{"formula": "ZrHfK4F12", "sg": "C2", "xc": "PBE", "remark": "doubtful: it includes the strain energy of another functional's geometry", "E_f [eV/atom]": -3.4}
{"formula": "Sn2Si2S4Te3Se", "case": "ultrathin sheet", "xc": "PBE", "E_f [eV/atom]": -0.2}
{"formula": "Rh3W", "sg": "P63/mmc", "xc": "MACE-MPA-0 (machine-learned potential)", "E_f [eV/atom]": -0.3}
{"formula": "PdZnAl4", "sg": "I422", "xc": "LDA", "remark": "doubtful: it includes the strain energy of another functional's geometry", "E_f [eV/atom]": -0.3}
{"formula": "GaIn2N3", "sg": "P3m1", "xc": "r2SCAN", "E_f [eV/atom]": -0.2}
{"formula": "Pt2Mo", "sg": "Immm", "xc": "PBEsol", "E_f [eV/atom]": -0.4}
{"formula": "TiSiGe", "sg": "P2/c", "xc": "PBEsol", "E_f [eV/atom]": -0.6}
{"formula": "TiZrSrBaO6", "sg": "Pmmm", "xc": "rSCAN", "remark": "doubtful: it includes the strain energy of another functional's geometry", "E_f [eV/atom]": -3.5}
{"formula": "cubic potassium bismuthide", "xc": "r2SCAN", "E_f [eV/atom]": -0.5, "measured": "K3Bi (P63/mmc): formation enthalpy = -226.4 kJ/mol"}
{"formula": "SnReS2Te2", "sg": "Imm2", "xc": "SevenNet-l3i5 (machine-learned potential)", "E_f [eV/atom]": -0.3}
{"formula": "ZnCd6Te7", "sg": "Cm", "xc": "PBEsol", "E_f [eV/atom]": -0.4}
{"formula": "ZrSi2-type hafnium disilicide", "xc": "PW91", "remark": "doubtful: it includes the strain energy of another functional's geometry", "E_f [eV/atom]": -0.6}
{"formula": "Ta3Hf2C5", "sg": "R-3m", "xc": "r2SCAN", "E_f [eV/atom]": -0.9}
{"formula": "Al2B2As3Sb", "sg": "Cm", "xc": "PBEsol", "E_f [eV/atom]": 0.1}
{"formula": "Zn2Ag4Si2S5O3", "sg": "P1", "xc": "WC", "remark": "doubtful: it includes the strain energy of another functional's geometry", "E_f [eV/atom]": -0.8}
{"formula": "Ta5NbHgSn", "sg": "Pmm2", "xc": "SevenNet-l3i5 (machine-learned potential)", "E_f [eV/atom]": 0.1}
{"formula": "rocksalt tantalum carbide", "xc": "PBE", "remark": "doubtful: it includes the strain energy of another functional's geometry", "E_f [eV/atom]": -0.6, "measured": "formation enthalpy = -34.6 kcal/mol (298 K)"}
{"formula": "Al2CuS4", "sg": "R3m", "case": "ultrathin sheet, 1 layer thick", "xc": "PBE+D3(BJ)", "E_f [eV/atom]": -0.8}
{"formula": "KHS", "sg": "P21/m", "xc": "MACE-MPA-0 (machine-learned potential)", "E_f [eV/atom]": -0.8, "measured": "KHS (R-3m): formation enthalpy = -64.5 kcal/mol, or -0.932 eV/atom"}
{"formula": "SnZrBa2O6", "sg": "Fm-3m", "xc": "MACE-MPA-0 (machine-learned potential)", "E_f [eV/atom]": -2.9}
{"formula": "In3P2As", "sg": "P3m1", "xc": "revTPSS", "remark": "doubtful: it includes the strain energy of another functional's geometry", "E_f [eV/atom]": -0.2}
{"formula": "CrB-type tantalum monoboride", "xc": "PBE", "remark": "doubtful: it includes the strain energy of another functional's geometry", "E_f [eV/atom]": -0.8}
{"formula": "Sn3ZrBa4P4Cl4", "case": "ultrathin sheet", "xc": "PBE", "remark": "doubtful: it includes the strain energy of another functional's geometry", "E_f [eV/atom]": -1.1}
{"formula": "AlIn3Cu4O8", "sg": "P2/m", "xc": "SevenNet-0 (machine-learned potential)", "E_f [eV/atom]": -1.4}